crystal; symmetry; case; theory; remark; computed E_gap [eV]
C4H10Cl2N10Zn; C2/c, no. 15; pressure: 8 GPa; HSE06 hybrid DFT; -; 5.69
Pt5Ta3; Cmmm, no. 65; -; r2SCAN meta-GGA; -; 0.00
WHfO4; I41md, no. 109; -; HSE06 hybrid DFT; doubtful; 0.34
Ag4CaBa3Se2Te2F4; I4mm, no. 107; (001) biaxial strain, ε∥ = +2.4%, ε⊥ = 0; r2SCAN0; -; 2.77